First-principles data

Crystal	Space group	Case	Method	Remark	Result
Os	P63/mmc	free-standing 0.95 nm diameter [10-10] nanowire, 24 atoms per repeat, 300 K, current along the wire	PBEsol + non-self-consistent spin-orbit coupling on rescaled r2SCAN geometries	not checked against measurements; functionals differ widely on its moments; run without spin, though it may be magnetic	ballistic conductance 5.28 G₀; ballistic conductance per cross-sectional area 0.580 ×10¹⁵ S/m²; ratio to the bulk's ballistic conductance per area 0.531; ratio to the bulk's conductivity (at the same constant relaxation time) 0.111
NiAl	Pm3̄m	free-standing [100] nanowire (d = 0.79 nm), 12-atom Al₆Ni₆ repeat unit, axial transport at 300 K	r2SCAN	not checked against measurements; magnetic here, unlike the bulk, perhaps spuriously; functionals differ widely on its moments; its moments gain little, and may vanish with more k-points	ballistic conductance (Fermi level shifted by -0.2 eV) 5.69 G₀; ballistic conductance (Fermi level shifted by -0.1 eV) 5.62 G₀; ballistic conductance (Fermi level shifted by +0.1 eV) 7.03 G₀; ballistic conductance (Fermi level shifted by +0.2 eV) 7.16 G₀
CuAl₂	I4/mcm	free-standing [100] nanowire (d = 1.48 nm), 72-atom Al₄₈Cu₂₄ repeat unit, axial transport at 300 K	RPBE on rescaled r2SCAN geometries	not checked against measurements; partly reconstructed from the ideal cut; the k-mesh may miscount a channel	ballistic conductance 12.0 G₀; ballistic conductance per cross-sectional area 0.518 ×10¹⁵ S/m²; ratio to the bulk's ballistic conductance per area 0.549; ratio to the bulk's conductivity (at the same constant relaxation time) 0.319
Au	Fm3̄m	free-standing [110] nanowire (d = 0.55 nm), longitudinal transport at 300 K, 4 atoms per period	PBEsol + non-self-consistent spin-orbit coupling on rescaled r2SCAN geometries	not checked against measurements	ballistic conductance 3.00 G₀; ballistic conductance per cross-sectional area 0.986 ×10¹⁵ S/m²; ratio to the bulk's ballistic conductance per area 1.08; ratio to the bulk's conductivity (at the same constant relaxation time) 1.04
WSi₂	I4/mmm	free-standing [100] nanowire (d = 0.8 nm), 12-atom W₄Si₈ repeat unit, axial transport at 300 K	r2SCAN	not checked against measurements; very sensitive to the Fermi level	ballistic conductance (Fermi level shifted by -0.2 eV) 4.83 G₀; ballistic conductance (Fermi level shifted by -0.1 eV) 2.21 G₀; ballistic conductance (Fermi level shifted by +0.1 eV) 3.82 G₀; ballistic conductance (Fermi level shifted by +0.2 eV) 2.98 G₀
Nb	Im3̄m	free-standing [100] nanowire (d = 1.32 nm), longitudinal transport at 300 K, 25 atoms per period	PBEsol on rescaled r2SCAN geometries	not checked against measurements; functionals differ widely on its moments; the k-mesh may miscount a channel	ballistic conductance 31.5 G₀; ballistic conductance per cross-sectional area 1.81 ×10¹⁵ S/m²; ratio to the bulk's ballistic conductance per area 0.915; ratio to the bulk's conductivity (at the same constant relaxation time) 0.693
RhSi	P2₁3	free-standing [100] nanowire (d = 1.06 nm), 32-atom Rh₁₆Si₁₆ repeat unit, axial transport at 300 K	RPBE on rescaled r2SCAN geometries	not checked against measurements	ballistic conductance (Fermi level shifted by -0.2 eV) 2.67 G₀; ballistic conductance (Fermi level shifted by -0.1 eV) 2.57 G₀; ballistic conductance (Fermi level shifted by +0.1 eV) 2.23 G₀; ballistic conductance (Fermi level shifted by +0.2 eV) 2.12 G₀
MoSi₂	I4/mmm	free-standing [100] nanowire (d = 0.56 nm), 6-atom Mo₂Si₄ repeat unit, axial transport at 300 K	PBEsol on rescaled r2SCAN geometries	not checked against measurements; partly reconstructed from the ideal cut; very sensitive to the Fermi level	ballistic conductance 1.25 G₀; ballistic conductance per cross-sectional area 0.390 ×10¹⁵ S/m²; ratio to the bulk's ballistic conductance per area 3.31; ratio to the bulk's conductivity (at the same constant relaxation time) 2.25
Ru	P6₃/mmc	free-standing [101̄0] nanowire (d = 0.86 nm), longitudinal transport at 300 K, 20 atoms per period	r2SCAN	not checked against measurements; magnetic here, unlike the bulk, perhaps spuriously; functionals differ widely on its moments; a lower magnetic state may have been missed	ballistic conductance (Fermi level shifted by -0.2 eV) 6.01 G₀; ballistic conductance (Fermi level shifted by -0.1 eV) 5.98 G₀; ballistic conductance (Fermi level shifted by +0.1 eV) 5.22 G₀; ballistic conductance (Fermi level shifted by +0.2 eV) 5.34 G₀
TiAl	P4/mmm	free-standing [100] nanowire (d = 0.45 nm), indices of the four-atom cell, 4 atoms per repeat, as Al2Ti2, 300 K, current along the wire	RPBE on rescaled r2SCAN geometries	not checked against measurements	ballistic conductance (Fermi level shifted by -0.2 eV) 2.01 G₀; ballistic conductance (Fermi level shifted by -0.1 eV) 1.98 G₀; ballistic conductance (Fermi level shifted by +0.1 eV) 1.82 G₀; ballistic conductance (Fermi level shifted by +0.2 eV) 1.09 G₀
Co	P63/mmc	free-standing 0.93 nm diameter [10-10] nanowire, 28 atoms per repeat, 300 K, current along the wire	r2SCAN on rescaled PBEsol geometries	not checked against measurements	ballistic conductance (Fermi level shifted by -0.2 eV) 8.12 G₀; ballistic conductance (Fermi level shifted by -0.1 eV) 8.11 G₀; ballistic conductance (Fermi level shifted by +0.1 eV) 6.96 G₀; ballistic conductance (Fermi level shifted by +0.2 eV) 6.79 G₀
WC	P-6m2	free-standing 0.83 nm diameter [10-10] nanowire, 26 atoms per repeat, as W13C13, 300 K, current along the wire	RPBE on rescaled r2SCAN geometries	not checked against measurements; the k-mesh may miscount a channel	ballistic conductance (Fermi level shifted by -0.2 eV) 2.43 G₀; ballistic conductance (Fermi level shifted by -0.1 eV) 2.64 G₀; ballistic conductance (Fermi level shifted by +0.1 eV) 2.19 G₀; ballistic conductance (Fermi level shifted by +0.2 eV) 2.26 G₀